| Compound | Case | Functional | Remark | Result |
|---|---|---|---|---|
| SiH3 adsorbate on a tetragonal MoSi2(112) slab with Si termination and a pre-existing Cl adlayer of 8.1 atoms nm⁻² | lateral cell area: 1.24 nm² | rev-vdW-DF2 | the surface itself rearranges; the layer rearranges into a higher form than its reference, and a lower one may exist; the layer has a lower arrangement that the search missed; may include a further rebuilding of the surface | nearest-neighbor distance from adsorbate Si to surface Si 2.51 Å; minimum adsorbate–surface Si–Mo distance 2.56 Å; minimum adsorbate–surface H–Si distance 1.71 Å; maximum Si-H bond length within the adsorbate 1.66 Å |
| SiH3 adsorbed on Si-terminated PtSi(011) (axes b < a < c) precovered with 4.4 PF3 per nm² | lateral cell area: 1.58 nm² | rev-vdW-DF2 | the layer rearranges into a lower form than its reference; an adsorbed state may be short-lived; the search may have missed a lower arrangement of the layer | nearest-neighbor distance from adsorbate Si to surface Si 2.38 Å; maximum Si-H bond length within the adsorbate 1.50 Å |
| adsorbed SiCH3 on Si-terminated NbSi2(10-12) carrying 9.8 pre-adsorbed C per nm² | lateral cell area: 1.53 nm² | rev-vdW-DF2 | the surface itself rearranges; the layer rearranges into a lower form than its reference; the search may have missed a lower arrangement of the layer; may include a further rebuilding of the surface; the layer is metastable | nearest-neighbor distance from adsorbate Si to surface Si 2.29 Å; r(C–H) within the adsorbate 1.10 Å; r(C–Si) within the adsorbate 1.88 Å |
| SiH2Cl_ad on the NiSi(111) facet terminated by both Ni and Si and already bearing PF3 at a surface density of 2.6 nm⁻² | lateral cell area: 1.16 nm² | rev-vdW-DF2 | - | nearest-neighbor distance from adsorbate Si to surface Si 2.37 Å; r(Si–H) within the adsorbate 1.49 Å; r(Si–Cl) within the adsorbate 2.10 Å |
| SiH3SiH2SiH2 adsorbed on Si-terminated tetragonal WSi2(112) precovered with 6.4 Br per nm² | 1.24 nm² cell | rev-vdW-DF2 | the surface itself rearranges; the layer rearranges into a lower form than its reference | nearest-neighbor distance from adsorbate Si to surface Si 2.48 Å; minimum adsorbate–surface Si–W distance 2.61 Å; minimum adsorbate–surface H–Si distance 1.66 Å; maximum Si-H bond length within the adsorbate 1.71 Å; longest silicon-silicon bond length in the adsorbate 2.37 Å |